Calculated properties

Sc4Pd2CuGa (R-3m), (11-20) surface, ending in Sc4Pd2CuGa over Sc4Pd2CuGa | r²SCAN | outer atoms move out from slab middle (Ga): 0.11 Å | outer atoms move out from slab middle (Sc): 0.04 Å | outer atoms move out from slab middle (Pd): -0.29 Å | outer atoms move out from slab middle (Cu): -0.25 Å
Co2Fe0.75Hf0.25Al (Fm-3m, no. 225), random mixed crystal | r²SCAN | volume: 12 Å³/atom